With DFT (r2SCAN), we obtain for an In atom (bonded to 6 O; 3.39 Å from the defect) at interstitial H (charge +1; as a hydroxyl; nearest metals Ga at 2.3 Å, In at 2.5 Å, Zn at 2.5 Å, In at 2.8 Å and In at 3.4 Å) in amorphous InGaZnO4 (remark: such values missed their lab check, which had only other elements; a learned potential made the glass; includes a lasting rearrangement of the glass) a ¹¹⁵In nuclear quadrupole coupling constant (C_Q) of -236 MHz and an electric field gradient asymmetry parameter of 0.66.
With LAK on r2SCAN geometries, we obtain for an In atom (bonded to 6 O; 3.95 Å from the defect) at an O vacancy holding two H (charge 0; as two H on metals; the missing O was bonded to 1 In, 2 Ga and 1 Zn; nearest metals Ga at 1.7 Å, Zn at 1.8 Å, In at 2.2 Å, Ga at 3.1 Å and In at 3.7 Å) in amorphous oxide with a metal composition of In:Ga:Zn = 2:1:1 (remark: such values missed their lab check, which had only other elements; a learned potential made the glass) a ¹¹⁵In nuclear quadrupole coupling constant (C_Q) of 127 MHz.